First-principles data

At the r2SCAN+rVV10 with HSE06 band edges level, rhombohedral KPrTe2 (10-14) grown on cubic InP (110) (remark: 4f levels left out) shows a VBO (KPrTe2 relative to InP) of 0.0890 eV and a CBO (KPrTe2 relative to InP) of 0.308 eV.
According to r2SCAN+rVV10 with HSE06 band edges, orthorhombic LaAsTe (100) grown on tetragonal CuInS2 (110) has a VBO (LaAsTe relative to CuInS2) of 0.532 eV and a CBO (LaAsTe relative to CuInS2) of -0.201 eV.
At the r2SCAN+rVV10 with HSE06 band edges level, rhombohedral Bi2Te2Se (0001) grown on trigonal AgScSe2 (10-10) shows a VBO (Bi2Te2Se relative to AgScSe2) of -0.318 eV and a CBO (Bi2Te2Se relative to AgScSe2) of -1.37 eV.
According to r2SCAN+rVV10 with HSE06 band edges, P4/nmm CaHBr(001) on I-42d CuInS2(101), fit 2 has a VBO (CaHBr relative to CuInS2) of -1.60 eV and a CBO (CaHBr relative to CuInS2) of 2.37 eV.
According to r2SCAN+rVV10 with HSE06 band edges, Fm-3m CaS(100) on I4/mmm Sr3Ti2O7(001) has a VBO (CaS relative to Sr3Ti2O7) of 1.49 eV and a CBO (CaS relative to Sr3Ti2O7) of 1.43 eV.
According to r2SCAN+rVV10 with HSE06 band edges, tetragonal Ba2HfS4 (110) grown on tetragonal CuInSe2 (101) has a VBO (Ba2HfS4 relative to CuInSe2) of -1.19 eV and a CBO (Ba2HfS4 relative to CuInSe2) of -0.313 eV.
According to r2SCAN+rVV10 with HSE06 band edges, monoclinic CaAl4O7 (110) grown on triclinic HfZrO4 (110) [baddeleyite (110)] has a VBO (CaAl4O7 relative to HfZrO4) of -0.0634 eV and a CBO (CaAl4O7 relative to HfZrO4) of 0.448 eV.
At the r2SCAN+rVV10 with HSE06 band edges level, hexagonal AlN (10-10) grown on hexagonal BaAl2O4 (10-10), fit 2 shows a VBO (AlN relative to BaAl2O4) of 2.40 eV and a CBO (AlN relative to BaAl2O4) of 2.41 eV.